Simulation summary

HSE06-D3(BJ)//r2SCAN+rVV10 with a CCSD(T) cluster correction run on otherwise H-covered diamond(110), reaction BH2* → BH* + H* (decomposition of an adsorbed fragment; the group's H moves to a surface C atom that is bonded to its site) at two bonded surface atoms (C-BH2 and bare C), 1.07 nm² cell (remark: not checked against measurements; other bonds change too; the surface rearranged as it relaxed) finished: ΔE_rxn = 0.12 eV
r2SCAN run on amorphous Ga2O3 (a-Ga2O3), Ga atom (bonded to 5 O; 3.48 Å from the defect) at an O vacancy with one H 2.5 Å away (charge -1; as H on metal; the missing O was bonded to 3 Ga; the metals nearest to the vacant site are Ga at 1.1 Å, Ga at 1.6 Å, Ga at 2.5 Å, Ga at 3.1 Å and Ga at 3.4 Å) (remark: not checked against measurements; a learned potential made the glass; metals trap two of the electrons; without the cell's charged background, about 0.2 eV higher per unit of positive charge; with the core hole its sign may differ) finished: initial-state chemical shift of the Ga 1s binding energy from its mean in the defect-free film = -0.17 eV, initial-state Ga 1s core-level binding energy shift relative to the same atom in the defect-free structure = 0.07 eV
rev-vdW-DF2 run on alpha-cristobalite SiO2 (101) surface carrying 4.9 × 10¹⁴ single silanols/cm², band of the bend of OH bonded to Ta (mixed with the antisymmetric Ta-O stretch of OH bonded to Ta; the 3rd highest in wavenumber of 3 such; one mode per cell) at the reacting site before the step Ta-O-H* + HfCl4 → Ta-O-HfCl3* + HCl (earlier: TaCl5 binds at O-H and loses Cl as HCl, then H2O replaces the grafted group's Cl with OH, releasing HCl (four times)), 1.6 nm² cell (remark: not checked against measurements) finished: IIR per cell (E ⊥ surface) = 39 km/mol
HSE06 run on antiferroelectric O3PbZr, Nb dopant on a Pb site (NbPb), on the 4h site with 8 O neighbours at a mean 2.73 Å finished: shortest Nb–O bond length, q = -5 = 2.18 angstrom, magnitude of the Nb displacement from its lattice site for defect charge -5 = 1.41 angstrom
PBEsol on HSE06 geometries run on wurtzite OZn (P63mc), Ag–H defect pair (Ag_{Zn}–H_{i}), charge +1, spin 1/2, about Cs symmetry, nucleus: Ag with 3 O at 2.02 to 2.17 Å and 1 H at 2.05 Å, part of the defect and with the most spin (remark: transition-metal guests' couplings missed their lab check; sensitive to the k-mesh; the orbital term is left out, and may be large) finished: isotropic ¹⁰⁷Ag hf constant = -52.3 MHz, anisotropic ¹⁰⁷Ag hyperfine constant b (A∥ = a + 2b) = 17.8 MHz
DD-RSH-CAM run on wurtzite CdSe (P63mc), Re dopant on a Cd site (ReCd) (remark: spin-orbit coupling matters here, and is left out; less sure for a partly filled d or f shell) finished: transition level ε(3+/2+) measured from the VBM = 0.38 eV, transition level ε(3+/2+) measured down from the CBM = 1.72 eV, transition level ε(2+/+) measured from the VBM = 0.74 eV, transition level ε(2+/+) measured down from the CBM = 1.36 eV, transition level ε(+/0) measured from the VBM = 1.25 eV, transition level ε(+/0) measured down from the CBM = 0.86 eV
r2SCAN run on an extra Ni atom in hydrogenated amorphous silicon carbonitride (SiCN:H) with 21% H, charge +2, mean over cells' lowest sites (remark: this method missed its lab check; the glass is a bond-switching model; the guest binds to a flaw of the glass in some cells) finished: NN distance around Ni = 1.84 angstrom
r2SCAN+rVV10 on rescaled rev-vdW-DF2 geometries run on interstitial O beneath the TiN(100) surface, the most weakly bound atom of an adsorbed layer of 5.6 O atoms/nm² (4 per cell), with the others left on the surface, most stable site up to 2.15 Å deep (remark: the same calculation in rev-vdW-DF2 missed its lab check on pure metals; a host atom moved far off its site; reference state: metastable, as a structure with a displaced host atom lies lower) finished: energy relative to the O adatom = 2.67 eV